Computed values

HfSiO4 (I41/amd), Ni on Hf's site, charge 0, spin 1, about C1 symmetry, nucleus: O with 1 Si at 1.63 Å, 1 Hf at 2.06 Å and 1 Ni at 2.14 Å, 2.14 Å from the atom with the most spin by r²SCAN on HSE06 geometries => ∫(ρ↑ − ρ↓) dV over the atom's Voronoi cell 0.041 electrons
hexagonal lanthanum oxide, lanthanum-site copper (CuLa), charge +1, spin 1/2, about C1 symmetry, nucleus: La with 7 O at 2.29 to 2.70 Å, 2.68 Å from the atom with the most spin by HSE (remark: a lower, rearranged state exists) => ∫(ρ↑ − ρ↓) dV over the atom's Voronoi cell 0.012 electrons, atomic s spin population ρ_s (PAW sphere) 0.001 electrons, p contribution to the site's PAW-sphere spin magnetisation 0.010 electrons, N_d↑ − N_d↓ in the atom's PAW sphere -0.003 electrons, f-projected spin magnetization within the atom's PAW sphere 0.003 electrons
4H-silicon carbide, silicon-site molybdenum (MoSi), 4H polytype, charge 0, spin 1, on the quasi-cubic site of Si, about C3v symmetry, nucleus: Mo with 4 C at 2.02 to 2.07 Å, part of the defect and with the most spin by DD-PBE0 on HSE06 geometries => ∫(ρ↑ − ρ↓) dV over the atom's Voronoi cell 1.524 electrons
monoclinic HfO2 (P21/c), La on Hf's site next to interstitial Cu, charge -1, spin 1/2, about C1 symmetry, nucleus: Hf with 7 O at 2.10 to 2.26 Å and 1 Cu at 2.69 Å, 2.69 Å from the atom with the most spin by HSE (remark: this charge is never the stable one) => ∫(ρ↑ − ρ↓) dV over the atom's Voronoi cell 0.107 electrons, atomic s spin population ρ_s (PAW sphere) 0.001 electrons, p contribution to the site's PAW-sphere spin magnetisation 0.002 electrons, N_d↑ − N_d↓ in the atom's PAW sphere 0.091 electrons
zinc-blende gallium arsenide (F-43m), vacancy–zinc defect pair (VAs–ZnGa), charge +1, spin 1/2, about Cs symmetry, nucleus: Ga with 3 As at 2.40 to 2.41 Å, 4.24 Å from the atom with the most spin, mean of 2 alike by HSE (remark: this charge is never the stable one) => ∫(ρ↑ − ρ↓) dV over the atom's Voronoi cell 0.096 electrons, atomic s spin population ρ_s (PAW sphere) 0.002 electrons, p contribution to the site's PAW-sphere spin magnetisation 0.035 electrons, N_d↑ − N_d↓ in the atom's PAW sphere 0.001 electrons
zinc-blende GaP (F-43m), Zn on Ga's site next to interstitial H, charge -1, spin 1/2, about Cs symmetry, nucleus: P with 1 H at 1.51 Å, 3 Ga at 2.34 to 2.58 Å and 1 Zn at 2.42 Å, 2.58 Å from the atom with the most spin by DD-PBE0 on HSE06 geometries (remark: this charge is never the stable one) => ∫(ρ↑ − ρ↓) dV over the atom's Voronoi cell 0.100 electrons
HZO (Pc), hafnium-site tungsten (WHf), polar orthorhombic phase, Hf and Zr in alternate (001) planes, charge -2, spin 1, about C1 symmetry, nucleus: Zr with 7 O at 2.06 to 2.33 Å and 1 W at 2.87 Å, 2.87 Å from the atom with the most spin by PBEsol on HSE06 geometries (remark: this charge is never the stable one) => ∫(ρ↑ − ρ↓) dV over the atom's Voronoi cell -0.038 electrons
monoclinic zirconia, yttrium–magnesium defect pair (YZr–MgZr), charge 0, spin 1/2, about C1 symmetry, nucleus: Y with 7 O at 2.17 to 2.40 Å, part of the defect, 3.23 Å from the atom with the most spin by PBEsol on HSE06 geometries => ∫(ρ↑ − ρ↓) dV over the atom's Voronoi cell 0.004 electrons
diamond cubic silicon, magnesium interstitial (Mg(i)), charge +1, spin 1/2, about Td symmetry, nucleus: Si with 4 Si at 2.34 to 2.44 Å and 1 Mg at 2.50 Å, 2.5 Å from the atom with the most spin, mean of 4 alike by PBEsol on HSE06 geometries (remark: probably depends on the cell's size; sensitive to the k-mesh) => ∫(ρ↑ − ρ↓) dV over the atom's Voronoi cell 0.015 electrons
rutile tin dioxide (P42/mnm), tin-site scandium (ScSn), charge +1, spin 1, about C2v symmetry, nucleus: Sn with 6 O at 2.00 to 2.18 Å, 2.18 Å from the atom with the most spin, mean of 2 alike by HSE => ∫(ρ↑ − ρ↓) dV over the atom's Voronoi cell -0.006 electrons, atomic s spin population ρ_s (PAW sphere) -0.003 electrons, p contribution to the site's PAW-sphere spin magnetisation -0.006 electrons, N_d↑ − N_d↓ in the atom's PAW sphere -0.003 electrons, f-projected spin magnetization within the atom's PAW sphere 0.001 electrons
2H-aluminum nitride, aluminum-site strontium (SrAl), charge +2, spin 3/2, about Cs symmetry, nucleus: Sr with 5 N at 2.26 to 2.93 Å, part of the defect, 2.3 Å from the atom with the most spin by HSE (remark: the ground state is unsure) => ∫(ρ↑ − ρ↓) dV over the atom's Voronoi cell 0.150 electrons, atomic s spin population ρ_s (PAW sphere) 0.052 electrons, p contribution to the site's PAW-sphere spin magnetisation 0.056 electrons, N_d↑ − N_d↓ in the atom's PAW sphere 0.135 electrons, f-projected spin magnetization within the atom's PAW sphere 0.015 electrons
zinc-blende indium phosphide, vacancy–tin defect pair (VP–SnIn), charge +1, spin 1/2, about Cs symmetry, nucleus: In with 3 P at 2.55 to 2.58 Å, with the most spin, mean of 2 alike by DD-PBE0 on HSE06 geometries (remark: this charge is never the stable one) => ∫(ρ↑ − ρ↓) dV over the atom's Voronoi cell 0.167 electrons
α-quartz SiO2 (P3221), Os on Si's site, charge -1, spin 3/2, about C2 symmetry, nucleus: Si with 4 O at 1.60 to 1.63 Å, 3.01 Å from the atom with the most spin, mean of 2 alike by DD-PBE0 on HSE06 geometries => ∫(ρ↑ − ρ↓) dV over the atom's Voronoi cell 0.003 electrons